Simulation summary

## hexagonal BN, Be_{B}-Va_{B} associate, at the measured lattice, charge -1, spin 1/2, about C1 symmetry, nucleus: B with 3 N at 1.39 to 1.44 Å, 1.41 Å from the atom with the most spin
PBEsol on HSE06 geometries results
isotropic ¹¹B hyperfine coupling constant: -7.68 MHz
dipolar hyperfine coupling T of ¹¹B (A∥ = a_iso + 2T): 5.21 MHz
nuclear quadrupole coupling constant of ¹¹B: 3.41 MHz
spin density integrated over the atom's Voronoi cell: 0.007 electrons